{"formula": "SnP2S6", "sg": "R3, #146", "xc": "TASK", "calculated smallest vertical gap minus fundamental gap at the TASK level [eV]": 0.00}
{"formula": "zinc-blende germanium carbide", "xc": "TASK", "calculated smallest vertical gap minus fundamental gap at the TASK level [eV]": 1.85}
{"formula": "VBO4", "sg": "I-4, #82", "xc": "TASK", "calculated smallest vertical gap minus fundamental gap at the TASK level [eV]": 0.00}
{"formula": "calcium magnesium antimonide (CaMg2Sb2)", "sg": "P-3m1, #164", "xc": "TASK", "calculated smallest vertical gap minus fundamental gap at the TASK level [eV]": 1.14}
{"formula": "cesium strontium iodide", "sg": "Cmcm, #63", "xc": "TASK", "calculated smallest vertical gap minus fundamental gap at the TASK level [eV]": 0.11}
{"formula": "strontium orthogermanate", "sg": "P21/c, #14", "xc": "TASK", "calculated smallest vertical gap minus fundamental gap at the TASK level [eV]": 0.00}
{"formula": "Cd2Ge2AsP3", "sg": "C2, #5", "xc": "TASK", "calculated smallest vertical gap minus fundamental gap at the TASK level [eV]": 0.00}
{"formula": "Mg4TeSe2S", "sg": "P63/mmc, #194", "xc": "TASK", "calculated smallest vertical gap minus fundamental gap at the TASK level [eV]": 0.85}
{"formula": "aluminum tantalum oxide (AlTa2O6)", "sg": "P42/mnm, #136", "xc": "TASK", "calculated smallest vertical gap minus fundamental gap at the TASK level [eV]": 0.01}
{"formula": "hafnium silicate", "sg": "I41/amd, #141", "xc": "TASK", "calculated smallest vertical gap minus fundamental gap at the TASK level [eV]": 0.33}
{"formula": "ordered ZnTe0.25Se0.75", "sg": "R3m, #160", "xc": "TASK", "calculated smallest vertical gap minus fundamental gap at the TASK level [eV]": 0.00}
{"formula": "calcium beryllium phosphide (CaBe2P2)", "sg": "P-3m1, #164", "xc": "TASK", "calculated smallest vertical gap minus fundamental gap at the TASK level [eV]": 0.93}
{"formula": "InGeAs", "sg": "Imm2", "xc": "TASK", "calculated smallest vertical gap minus fundamental gap at the TASK level [eV]": 0.00}
{"formula": "lithium tungsten oxide (Li4WO5)", "sg": "I4, #79", "xc": "TASK", "calculated smallest vertical gap minus fundamental gap at the TASK level [eV]": 0.07}
{"formula": "zinc molybdenum oxide (ZnMo2O7)", "sg": "P21, #4", "xc": "TASK", "calculated smallest vertical gap minus fundamental gap at the TASK level [eV]": 0.00}
{"formula": "magnesium zinc telluride (MgZn2Te3)", "sg": "Cc, #9", "xc": "TASK", "calculated smallest vertical gap minus fundamental gap at the TASK level [eV]": 0.00}
{"formula": "Sr2P2S6", "sg": "P21/c, #14", "xc": "TASK", "calculated smallest vertical gap minus fundamental gap at the TASK level [eV]": 0.00}
{"formula": "AgAlSeS", "sg": "I212121, #24", "xc": "TASK", "calculated smallest vertical gap minus fundamental gap at the TASK level [eV]": 0.07}
{"formula": "zinc aluminum telluride (Zn3Al2Te6)", "sg": "R3, #146", "xc": "TASK", "calculated smallest vertical gap minus fundamental gap at the TASK level [eV]": 0.00}
{"formula": "spinel Sn3N4", "sg": "Fd-3m", "xc": "TASK", "calculated smallest vertical gap minus fundamental gap at the TASK level [eV]": 0.00}
{"formula": "barium tin oxide (BaSn3O4)", "sg": "P-62c, #190", "xc": "TASK", "calculated smallest vertical gap minus fundamental gap at the TASK level [eV]": 0.00}
{"formula": "tin tungsten oxide (Sn3WO6)", "sg": "C2/c, #15", "xc": "TASK", "calculated smallest vertical gap minus fundamental gap at the TASK level [eV]": 0.05}
{"formula": "stannite Cu2CdSnS4", "sg": "I-42m", "xc": "TASK", "calculated smallest vertical gap minus fundamental gap at the TASK level [eV]": 0.00}
{"formula": "strontium titanium tantalum oxide (Sr3TiTa4O15)", "sg": "Pc, #7", "xc": "TASK", "calculated smallest vertical gap minus fundamental gap at the TASK level [eV]": 0.46}